Calculated properties

r²SCAN+rVV10 predicts that the 6-cation-layer free-standing (0001) slab of hexagonal wurtzite AlN (P63mc) (2×2 cell, with 1 × (NH2⁻ added on the positive face and H⁺ added on the negative face) per 33 Å² cell) (remark: not checked against measurements; without spin, though a triplet is lower in r2SCAN+rVV10; includes the effect of the field from its faces' net charge; it may have no barrier to the lower form; only metastable) has a half the slab's total excess 2D stress along the 6.20 Å lattice vector (tensile positive) of -4.38 N/m, an excess in-plane normal force per unit width per face perpendicular to the 6.20 Å cell edge (positive in tension) of -3.51 N/m and a magnitude of the excess shear force per unit length per face along the 6.20 Å cell edge of 0.76 N/m.